DFT results

Sc8InGaAl2N12 (space group P-1), -1.5% biaxial strain in the (001) plane by r²SCAN (remark: doubtful) => ε(0) 38.2
cubic Na$_{2}$MoO$_{4}$ (space group Fd$\bar{3}$m, cubic), -0.5% uniaxial deformation along [001] by r²SCAN => ε(0) 5.9 [experiment: unstrained Na2MoO4 (α, Fd-3m): static permittivity 4.1 (ceramic, at 13.394 GHz, sintered at 660 °C)]
cubic CaCl$_{2}$ (space group Fm$\bar{3}$m, cubic) by PBE => ε(0) 10.9 [experiment: CaCl2 (deformed rutile, Pnnm): static permittivity 10.5]
tetragonal ordered Ga$_{0.4}$Al$_{0.6}$As (space group I$\bar{4}$m2, tetragonal) by PBE (remark: doubtful) => ε(0) 13.6
rock-salt MgS, P = 10 GPa by PBE => ε(0) 11.5 [experiment: MgS (rock salt, Fm-3m) at ambient pressure: static permittivity 11]
orthorhombic ordered Ge$_{0.5}$Si$_{0.5}$O$_{2}$ (space group Cmmm, orthorhombic), +1.5% uniaxial deformation along [100] by PBE => ε(0) 14.1
trigonal CdZnSSe (space group P3m1, trigonal), +1% equibiaxial strain in (0001) by PBE (remark: doubtful) => ε(0) 10.6
Na3SbS4 (space group I-43m), +2% uniaxial strain along [111], other dimensions held by PBEsol => ε(0) 14.6